HF adsorbed on bare Ni(100), coverage 1.04 per nm², intact | r²SCAN+rVV10 (remark: this method missed its lab check) | ΔE<sub>ads</sub> (negative means binding): -0.33 eV
(101) face of alpha-cristobalite SiO<sub>2</sub> carrying 4.9 hydroxyls per square nanometre as single silanols, Mo atom (in Cl2HMoOS; bonded to O, 2 Cl and S, and to O of the surface) of the adsorbed product of the step O-MoOCl3* + H2S → O-MoOCl2(SH)* + HCl (earlier: MoOCl4 binds at O-H and loses Cl as HCl), surface coverage 0.61 nm⁻² | r²SCAN+rVV10 (remark: the product may have lower forms) | Mo–O bond length: 1.66 Å | shortest Mo–Cl bond length: 2.31 Å | largest bonded Mo–Cl distance: 2.34 Å | Mo–S bond length: 2.40 Å | Mo–O bond length to the surface: 1.84 Å | height relative to the topmost heavy atom of the surface before adsorption: 1.8 Å
free-standing HfO<sub>2</sub> slab (parent phase: monoclinic P21/c, orientation: (111), cation layers: 3), 4 O removed per 49 Å² of each surface, with 2 F added in place of each | HSE06 on r²SCAN+rVV10 geometries (remark: not checked against measurements; the k-mesh can miss a band edge) | χ (bulk CBM, two-surface average): 4.96 eV
(La, W) co-doped monoclinic HfO<sub>2</sub> (P21/c) with 12.5% La and 6.25% W on the cation sites, zero pressure, one Hf<sub>26</sub>La<sub>4</sub>W<sub>2</sub>O<sub>64</sub> SQS | DFT-PBEsol (remark: not checked against measurements; the monoclinic phase is strongly distorted) | one third of the trace of the optical dielectric tensor: 5.04